Computed values

According to DFT-PBE, Sr2MnSnO6 in P-3m1 has a direction-averaged hole mass mh (harmonic mean) of 3.101 m_e, an ω_max(Γ) of the simulation cell of 622.9 cm-1, a largest atomic spin magnetic moment of 2.730 μB, a Voigt–Reuss–Hill shear modulus of 23.09 GPa, a Young's modulus (Voigt–Reuss–Hill average) of 61.88 GPa and a single-crystal elastic constant C11 of 115.6 GPa.
At the DFT-PBE level, tetragonal Au3 Mo2 Pt3 in P4mm shows an atomic volume of 16.5 Å³ per atom.
According to rigid-ion Morse (force field), orthorhombic Ge1 O16 Si1 Sn6 in Immm has an atomic volume of 11.1 Å³ per atom.
According to SevenNet-l3i5 (machine-learned potential), the (110) face of cubic Al1 Hf1 Pd1 in F-43m (10.9 Å thick layer) has a surface energy σ of 1.41 J/m².
According to PET-OMAD-S (machine-learned potential), monoclinic Cd1 S4 Se3 Te1 Zn7 in Pm has a Voigt–Reuss–Hill shear modulus of 26.47 GPa, a Young's modulus (Voigt–Reuss–Hill average) of 69.75 GPa, an ω_max(Γ) of the simulation cell of 324.7 cm-1 and a mixing energy relative to Cd8S4Se3Te and Zn8S4Se3Te in the Pm structure of 11.96 meV/atom.
At the optB88-vdW level, a Ga-for-Ge substitution (next to 6 Ge, 2 Ti and 4 W) in orthorhombic Ge2 Ti1 W1 in Pmm2 (with 6.25% gallium) shows a density of states N(E) averaged over approximately EF ± 0.4 eV of 0.481 states/eV per atom.
At the PET-MAD-S 1.6 (machine-learned potential) level, HfZr2N3 in P-3m1 shows a bulk modulus B0 of 210 GPa.
At the DFT (LDA) level, the (100) face of tetragonal Ag1 Al3 La1 in I4mm (13.1 Å thick layer) (remark: doubtful) shows a density of states N(E) averaged over approximately EF ± 0.2 eV of 0.460 states/eV per atom.
According to DFT (LDA), an atomically thin sheet of trigonal Mo1 Se1 Te1 in P-3m1 (2L) has an electron affinity (EA) of 4.63 eV.
According to DFT-PBEsol, a neutral Nb vacancy (site 2 of 2) in TaNb3N4 in P-6m2 (32-atom cell) has a density of states N(E) averaged over approximately EF ± 0.4 eV of 0.285 states/eV per atom.
At the MACE-MPA-0+D3(BJ) (machine-learned potential) level, Ge substituting for As in InGa2P2As in I-4m2 (1 in 5) shows a substitutional energy of 0.87 eV.
According to DFT (r2SCAN), Sn substituting for Ge in chalcopyrite CdGeAs2 in I-42d (1 in 8) has a substitutional energy of -0.11 eV.
At the DFT-PBE level, the (010) surface of MgPbS2 in Pmmn (14.2 Å film) shows a calculated minimum direct energy gap of 1.558 eV.
According to MACE-MPA-0 (machine-learned potential), triclinic C1 O4 Si1 in P1 has a bulk modulus B0 of 61 GPa.
According to DFT-PBE, the (100) surface of CoPd in C2/m (17.4 Å film) has a work function of 4.88 eV.
At the DFT-PBE level, Sr2Li2AlSn in P63mc shows a density of states N(E) averaged over approximately EF ± 0.4 eV of 0.423 states/eV per atom.